[N12] BiAs₃S₆ (P2₁/m): me* = 0.47 m0
[hybrid DFT (HSE06)] AgYS₂ (Pnma), Yᵢ× defect, relative to the pure elements, supercell of 32 atoms (remark: doubtful: it includes the strain energy of another functional's geometry): E_form = 0.3 eV
[r2SCAN+D3(BJ)] La₆CN₂O₃ (C2/m), Vac(La)× defect (next to 2 C, 1 N and 3 O), relative to the pure elements, supercell of 36 atoms: E_form = 3.8 eV
[DFT-PBEsol] Fe₃Si (P6₃/mmc): magnetic moment = 1.1 μB/atom [lab value: Fe3Si (D0_3, Fm-3m): saturation moment per atom = 1.27 μB (6.5 K, bulk, prepared at 800 C)]
[SevenNet-l3i5 (machine-learned potential)] MoTiSe₃Te (P3m1), Te(Ti)× defect, relative to the pure elements, supercell of 24 atoms (remark: doubtful: it includes the strain energy of another functional's geometry): E_form = 4.9 eV
[hybrid DFT (HSE06)] PtRh, film, in (101̄1) orientation,, approximately 9 Å thick, {533} in cubic notation, with silver replacing the outermost platinum: theoretical electronic band gap = 0.0 eV
[DFT-PBEsol] Rh4Co5 (I4/mmm), (100) surface, 7.7 Å film: magnetic moment = 1.2 μB/atom
[r2SCAN+D3(BJ)+SOC] AuAg₃La₄Si₄ (Imm2) (remark: doubtful: it includes the strain energy of another functional's geometry): ΔH_mix relative to LaAuSi (P63/mmc) and LaAgSi (P63/mmc) = 3.541 meV/atom